Simulation summary

atomic O on C-precovered Ru(0001) (3.9 C/nm²), 1.02 nm² cell by rev-vdW-DF2 (remark: the layer rearranges into a higher form than its reference, and a lower one may exist; the search may have missed a lower arrangement of the layer) => minimum adsorbate–surface O–Ru distance 2.02 Å
gaseous Al(acac)2, name: bis(acetylacetonato)aluminium by ωB97M-V without VV10//ωB97X-D3(BJ) (remark: not checked against measurements) => mean static electronic polarisability 25.0 Å^3
the transition state for diffusion of N into the Pt(111) surface, 2.1 N atoms/nm², between its most stable site on the surface and that up to 2.15 Å deep by rev-vdW-DF2 => ν$_⊥$(N) (lower of two modes perpendicular to the path, fixed host) 693 cm-1, frozen-host vibration frequency of the nitrogen atom for the harder of its two modes transverse to the path 697 cm-1
a free-standing (101) film of 6 cation layers cut from polar orthorhombic (Pca21) HfO2, polar axis c, bare by r²SCAN+rVV10 (remark: not checked against measurements; it may have no barrier to the lower form; only metastable) => mean cation q$_{Bader}$ (cation layer 1 from the +P face) 2.56 e, mean cation q$_{Bader}$ (cation layer 2 from the +P face) 2.64 e, mean cation q$_{Bader}$ (cation layer 3 from the +P face) 2.65 e, mean cation q$_{Bader}$ (cation layer 4 from the +P face) 2.66 e, mean cation q$_{Bader}$ (cation layer 5 from the +P face) 2.65 e, mean cation q$_{Bader}$ (cation layer 6 from the +P face) 2.59 e